Calculated properties

r²SCAN predicts that the (102) BaPd2Sn surface (space group No. 62) has an electron work function of 2.87 eV.

r²SCAN gives the (110) PtIn surface (space group No. 12) an electron work function of 4.34 eV.

LDA predicts that the (01-18) TiV2C2 surface (space group No. 166) has an electron work function of 4.24 eV.

r²SCAN gives the (010) surface of CaPtGa2 (space group Cmcm) an electron work function of 2.75 eV.

r²SCAN gives the (11-22) BaPtSb surface (space group No. 187) an electron work function of 3.45 eV.

r²SCAN predicts that the (11-22) Ni5ZnGe3 surface (space group No. 193) (non-spin-polarized) has an electron work function of 4.65 eV.

r²SCAN gives the (010) HfAu surface (space group No. 63) an electron work function of 4.67 eV.

r²SCAN predicts that the (010) PdTeO4 surface (space group No. 65) has an electron work function of 6.21 eV.

r²SCAN gives the (012) Ca2NiSi3 surface (space group No. 70) (non-spin-polarized) an electron work function of 2.95 eV.

LDA gives the (10-14) ErNiAl4Ge2 surface (space group No. 166) (non-spin-polarized) an electron work function of 4.27 eV.

r²SCAN predicts that the (0001) V9Hg2B16 surface (space group No. 166) has an electron work function of 4.54 eV.

r²SCAN gives the (001) SrIrAl4 surface (space group No. 51) an electron work function of 2.59 eV.